{"compound": "α-cristobalite SiO2(101) with 4.9 single silanols per nm²", "system": "reaction O-HfCl2(OH)* + H2O → O-HfCl(OH)2* + HCl (co-reactant's ligand exchange; following O-H* + HfCl4 → O-HfCl3* + HCl and then O-HfCl3* + H2O → O-HfCl2(OH)* + HCl; the grafted Hf is bonded to one O and one OH of the surface), 1.63 nm² cell", "method": "transition-state theory on r2SCAN+rVV10", "remark": "this method missed its lab check on barriers; the products lie above the transition state", "log10 of the rate of crossing the barrier in s⁻¹ (from the gas at 1 Torr, per free site, 200 °C)": 2.7, "log10 of the rate of crossing the barrier in s⁻¹ (from the gas at 1 Torr, per free site, 300 °C)": 2.7, "log10 of the rate of crossing the barrier in s⁻¹ (from the gas at 1 Torr, per free site, 400 °C)": 2.8, "log10 of the rate constant of crossing the barrier in s⁻¹ (from the adsorbed state, 100 °C)": 2.2, "log10 of the rate constant of crossing the barrier in s⁻¹ (from the adsorbed state, 200 °C)": 4.6, "log10 of the rate constant of crossing the barrier in s⁻¹ (from the adsorbed state, 300 °C)": 6.3}
{"compound": "slab of Si(110) whose top-layer atoms are each capped with one H", "system": "etch step Cl2(g) → Cl (on a further H) + Cl (on the site's own Si and its neighbour Si), with the surface's Si-Si (the named bond) and Si-H parted, which frees HCl (the first reaction of Cl2 near the Si-Si chain bond of (*Si)(*SiH)SiCl2; once the site has reacted with 1 HCl), in-plane cell area of 1.25 nm²", "method": "transition-state theory on HSE06-D3(BJ)//r2SCAN+rVV10", "remark": "r2SCAN+rVV10 missed its lab check on barriers; another bond may react more easily", "log10 of the rate of crossing the barrier in s⁻¹ (from the gas at 1 Torr, per free site, 25 °C)": -3.7, "log10 of the rate of crossing the barrier in s⁻¹ (from the gas at 1 Torr, per free site, 250 °C)": -1.0, "log10 of the rate of crossing the barrier in s⁻¹ (from the gas at 1 Torr, per free site, 600 °C)": 0.6, "log10 of the rate constant of crossing the barrier in s⁻¹ (from the adsorbed state, 25 °C)": 2.3, "log10 of the rate constant of crossing the barrier in s⁻¹ (from the adsorbed state, 250 °C)": 6.5, "log10 of the rate constant of crossing the barrier in s⁻¹ (from the adsorbed state, 600 °C)": 8.8}